Simulation summary

Crystal; Case; Theory; Remark; Result
(101) surface of α-cristobalite SiO2 with 4.9 Q³ silanols/nm²; band of the antisymmetric N-C stretch of CH3 bonded to N (3 modes per cell) at the reacting site after the step Ge-O-H* + Hf(NMe2)4 → Ge-O-Hf(NMe2)3* + HNMe2 (earlier: GeCl4 binds at O-H and loses Cl as HCl, then H2O replaces the grafted group's Cl with OH, releasing HCl (three times)), 1.6 nm² surface cell; r²SCAN+rVV10; the product may have lower forms; "avg. bond length (stretching bonds) 1.453 Å; longitudinal Cartesian force constant between the bonded atoms 20.0 eV/Å²"
monoclinic HfO2(-111) hydroxylated to 2.3 terminal OH/nm² and 2.3 bridging OH/nm²; reaction O-H* + SiBr4 → O-SiBr3* + HBr (first ligand exchange), cell area 1.31 nm²; HSE06-D3(BJ)//r²SCAN+rVV10; "r2SCAN+rVV10 missed its lab check on barriers; a higher saddle may lie on the way; a lower path may exist"; "energy barrier relative to the adsorbed reactants 1.53 eV; barrier height measured from the separated reactants -0.52 eV; transition-state energy relative to the adsorbed products 0.61 eV; overall E_a (max. rise from any state to a later state, incl. desorption) 1.53 eV"